First-principles data

crystal; space group; case; functional; volume [A^3/atom]
Mg1 O3 Sn2; Pmn2_1; -; PET-OMAD-S (machine-learned potential); 19
Hg7 S6 Te1; R-3m; -; PBEsol; 21
PtV2S2Se4; C2/m; -; r2SCAN+D3(BJ); 19
Nb2 Ti1; P6_3/mmc; -; r²SCAN; 19
Cd1 Mg3 Se8 Zn4; P3m1; -; PET-OMAD-S (machine-learned potential); 24
Co4 Ni1 Ru2; R3m; -; PBEsol; 11
Ba2ZrPbO6; C2/m; -; PBEsol; 15
Pt2 S6 Ti1; R-3; at 1.5 GPa; PET-OMat-S+D3(BJ) (machine-learned potential); 18
Ag2 Cd1 Ge1 S3 Te1; Pm; -; r²SCAN; 25
Co2TiSi2; I4/mmm; -; MS1; 13
La1 Pd1; Cmcm; -; r²SCAN; 26
Ge1 Pd1 U1; P-62m; -; r²SCAN; 20
Hf4IrZn3; Pmmm; -; HSE06; 18
Mn5 Ni1; Amm2; +3% uniaxial strain along [010]; PBEsol; 10
D019 Ti3Sn; P6_3/mmc; -0.75% uniaxial strain along [0001]; PET-MAD-S 1.6 (machine-learned potential); 18
B1 Pd2 Rh4 Sc2; I4/mmm; -; MACE-MPA-0 (machine-learned potential); 15
Ca3 Fe1 O8 Ru1; R3m; -; PET-OMat-S (machine-learned potential); 14
Ga2 In4 S1 Se5; P3m1; -; PET-OMat-S+D3(BJ) (machine-learned potential); 27
Y3Sc3RhPbSi; P-6; -3.6% biaxial strain in the (0001) plane; PET-MAD-S 1.6 (machine-learned potential); 23
Hf1 N8 Si5; I-4; +1% biaxial strain in the (001) plane; r²SCAN; 11
Al2 As5 Ga5 Sb2; R3m; -; PBEsol; 24
VCu3; Fm-3m; -; r²SCAN; 12
Al5 As1 Ga3 P7; R3m; -; r²SCAN; 21
B3 In3 N4 P2; Amm2; at 15 GPa; r2SCAN+D3(BJ); 12